Calculated properties

a mean-field microkinetic model on RPBE//rev-vdW-DF2 (worse than guessing on published processes) gives thermal ALD of Co on Co(0001) from Co(tmeda)Cl2, then Al(CH3)3 (doses: 10 Pa for 2 s then 100 Pa for 10 s, with 5 s purges, tmeda: tetramethylethylenediamine) (remark: this model missed its lab check; the model has no sink for the precursor's carbon, so any that stays limits growth; saturation is unsure, as dense layers rebuild the surface; no growth of Co, with solid C favoured; that may be false, as this functional puts deposition too far uphill; the co-reactant alone keeps depositing its own metal) a net GPC (Co, 300 °C) of 0.15 atoms/nm².
a mean-field microkinetic model on optB88-vdW//rev-vdW-DF2 (worse than guessing on published processes) gives CoSi2 thermal ALD (Co(acac)2 → SiH2Cl2) on Co/Si-terminated CoSi2(110) (doses: 10 Pa for 2 s then 100 Pa for 10 s, with 5 s purges, acac: acetylacetonate) (remark: this model missed its lab check; the model has no sink for the precursor's carbon, so any that stays limits growth; some by-products' volatility is assumed; saturation is unsure, as dense layers rebuild the surface; no growth of CoSi2, with solid C favoured; that may be false, as this functional puts deposition too far uphill) a net GPC (Co, 100 °C) of 0.00 atoms/nm², a net GPC (Si, 100 °C) of 0.00 atoms/nm², a net GPC (Co, 200 °C) of 0.00 atoms/nm², a net GPC (Si, 200 °C) of 0.00 atoms/nm², a net GPC (Co, 300 °C) of 0.00 atoms/nm² and a net GPC (Si, 300 °C) of 0.0076 atoms/nm².